Q: What does r2SCAN give for Sc5MgIn6 [Immm]?
A: The magnetic moment is 0.00 μ_B/atom.

Q: What does r2SCAN+rVV10 give for triclinic C$_{22}$H$_{20}$Ag$_{2}$F$_{6}$N$_{4}$O$_{6}$S$_{2}$ [P-1, No. 2]?
A: The mean Bader basin volume V$_{Bader}$ of Ag is 21.2 Å³, the mean Bader basin volume V$_{Bader}$ of C is 8.9 Å³, the mean Bader basin volume V$_{Bader}$ of O is 16.9 Å³, the mean Bader basin volume V$_{Bader}$ of N is 14.7 Å³, the mean Bader basin volume V$_{Bader}$ of H is 5.9 Å³ and the mean Bader basin volume V$_{Bader}$ of S is 4.9 Å³.

Q: What does r2SCAN give for monoclinic Y-Cu-Au compound Y$_{3}$Cu$_{4}$Au$_{2}$ [C2/m, No. 12]?
A: The DOS(E$_{F}$) (with SOC) is 0.56 per eV per atom.

Q: What does r2SCAN+U give for orthorhombic Na$_{2}$Co(PO$_{4}$)F [Pbcn, No. 60]?
A: The mean Bader basin volume V$_{Bader}$ of Na is 8.2 Å³, the mean Bader basin volume V$_{Bader}$ of Co is 9.5 Å³, the mean Bader basin volume V$_{Bader}$ of P is 2.8 Å³, the mean Bader basin volume V$_{Bader}$ of O is 15.9 Å³ and the mean Bader basin volume V$_{Bader}$ of F is 12.1 Å³.

Q: What does r2SCAN+rVV10 give for triclinic NaHAt [P-1, No. 2]?
A: The convex hull distance ΔE$_{hull}$ is 52 meV atom⁻¹, the density ρ is 4.37 g/cm³ and the DFT+SOC formation energy is -0.713 eV/atom.

Q: What does r2SCAN give for orthorhombic magnesium iridium phosphide Mg$_{2}$IrP [Amm2, No. 38]?
A: The DOS at the Fermi level is 0.39 per eV per atom.

Task: estimate the r2SCAN result for trigonal Ru-Pd-Pt compound RuPd$_{7}$Pt$_{4}$ [P-3m1, No. 164].
Answer: DOS at the Fermi level 1.45 per eV per atom

Q: What does r2SCAN give for monoclinic Ca-Cu-Ag compound Ca$_{4}$CuAg [C2/c, No. 15]?
A: The reflectance at 450 nm is 63 %, the reflectance at 550 nm is 74 %, the reflectance at 633 nm is 75 % and the reflectance at 650 nm is 75 %.